According to r²SCAN, I substituting for Se in Cs2AgNbSe4 (space group C2/c) (1 in 16) has a total magnetic moment per cell of 1 μ_B and a largest local magnetic moment (spin contribution) of 0.616 μ_B.

According to rVV10, a neutral vacancy on the calcium sublattice in CaI2 (space group R-3m) (36-atom simulation cell) (remark: doubtful: the moment doesn't fit the electron count, so bands are partly filled on this k-mesh) has a total magnetic moment per cell of 1.75 μ_B and a largest local magnetic moment (spin contribution) of 0.205 μ_B.